DFT results

Q: What does WC give for a 2D slab of NbS₂ (niobium disulphide) [#194] (2-layer stack)?
A: The WF is 6.21 eV.

Task: estimate the DFT-PBEsol result for a (110)-oriented slab of FeCo (ca. 10 Å thick, outermost iron exchanged for hafnium).
Answer: WF 3.79 eV

Task: estimate the DFT (LDA) result for Sn₂Si₃C₂Ge₃ (112̄0) [#160] (film thickness 5.6 Å).
Answer: WF 4.82 eV

Task: estimate the DFT-PBEsol result for t-tellurium (0001) (film thickness 10.0 Å).
Answer: WF 4.40 eV
In the lab, Te (hexagonal, P3121) shows a work function of 4.95 eV.

Task: estimate the DFT-PBE result for the (001) surface of FeB-type MnB [Pnma] (4.1 Å film) (remark: doubtful).
Answer: WF 4.71 eV

Q: What does optB88-vdW give for a (001)-oriented slab of Al₂CuAg₂ (t_film ≈ 9 Å, surface ∥ parent {110}_tet)?
A: The WF is 4.44 eV.

Task: estimate the optB88-vdW result for a 2D slab of SnTaS₃Se [#6] (2-layer stack) (remark: doubtful).
Answer: WF 5.74 eV

Task: estimate the rev-vdW-DF2 result for a 2D slab of AlPd₄RuI₂ [#139] (2-layer stack).
Answer: WF 4.74 eV

Task: estimate the r2SCAN+D3(BJ)-ATM result for the (110) surface of WGeSi [I4mm] (13.9 Å film).
Answer: WF 4.27 eV

Task: estimate the revPBE+D3(BJ) result for a (001) slab of Cd (cadmium metal) [#225] (film thickness 13.5 Å).
Answer: WF 4.00 eV
In the lab, Cd (A3, P63/mmc) shows a work function of 4.1 eV.

Q: What does DFT (LDA) give for SnPb₂Se₃ (112̄0) [#164] (film thickness 10.7 Å) (remark: doubtful)?
A: The WF is 4.52 eV.

Q: What does DFT-PBEsol give for L10 FeNi (110) [#123] (film thickness 3.5 Å)?
A: The WF is 4.67 eV.

Task: estimate the revPBE result for rock-salt yttrium antimonide (001) [#225] (film thickness 6.1 Å).
Answer: WF 3.63 eV

Q: What does DFT-PBE give for rutile vanadium dioxide (100) (film thickness 6.9 Å) (remark: doubtful)?
A: The WF is 5.39 eV.
In the lab, VO2 (P21/c) shows a work function of 4.81 eV.

Task: estimate the DFT (LDA) result for the (10-10) surface of Ta2NbC3 [P-3m1] (8.2 Å film).
Answer: WF 4.29 eV

Task: estimate the DFT-PBE result for D022 Ga₃Ta (100) (film thickness 5.8 Å).
Answer: WF 4.42 eV

Q: What does DFT-PBE give for Al₄CuRu (100) [#129] (film thickness 8.3 Å)?
A: The WF is 4.14 eV.

Q: What does DFT-PBEsol give for Al₄CuIr (100) [#97] (film thickness 12.1 Å)?
A: The WF is 4.30 eV.

Q: What does DFT (LDA) give for a (001) film of TaC (about 9 Å thick, with Zr for the outermost Ta)?
A: The WF is 3.51 eV.

Task: estimate the PBEsol+D3 result for Hg on the In site in a sheet of GaInSe₂ (substituted fraction x = 1/8) (remark: doubtful).
Answer: WF 5.31 eV

Task: estimate the rev-vdW-DF2 result for NbTa₂Si₆ (001) [#21] (film thickness 13.2 Å).
Answer: WF 4.56 eV

Task: estimate the DFT-PBEsol result for NbTaAsP (100) [#44] (film thickness 11.8 Å).
Answer: WF 4.75 eV

Task: estimate the DFT (r2SCAN) result for the (110) surface of NbRh [P4/mmm] (6.0 Å film).
Answer: WF 4.45 eV

Q: What does DFT-PBEsol give for the (110) surface of ScTaRuFe [P4mm] (4.4 Å film)?
A: The WF is 4.04 eV.

Q: What does rSCAN give for a (001)-oriented slab of MoSi₂ (molybdenum disilicide) (ca. 8 Å thick, outermost silicon exchanged for arsenic)?
A: The WF is 4.81 eV.

Q: What does DFT-PBEsol give for P on the Te site (site 2 of 4) in a sheet of MoWTe₄ (4.17% P-doped) (remark: doubtful)?
A: The WF is 4.51 eV.

Q: What does PW91 give for bcc strontium (110) (film thickness 13.2 Å)?
A: The WF is 2.62 eV.
When Sr (phase not stated) is measured, the work function is 2.59 eV (polycrystal, not well substantiated, thermionic).

Q: What does DFT-PBEsol give for Nb₂AsP (100) [#44] (film thickness 8.4 Å)?
A: The WF is 4.65 eV.

Q: What does DFT (r2SCAN) give for the (001) surface of ZrSi2 [Cmcm] (7.4 Å film)?
A: The WF is 4.33 eV.
When ZrSi2 (Cmcm) is measured, the work function is 3.95 eV.

Task: estimate the BLYP result for a (010)-oriented slab of MoTa (slab thickness ca. 14 Å, Miller indices {110} referred to the underlying cubic lattice).
Answer: WF 4.26 eV

Q: What does DFT (LDA) give for a (100) slab of rammelsbergite (nickel diarsenide) (film thickness 4.7 Å)?
A: The WF is 5.08 eV.

Task: estimate the DFT-PBEsol result for NiPdGe (100) [#31] (film thickness 3.9 Å).
Answer: WF 4.75 eV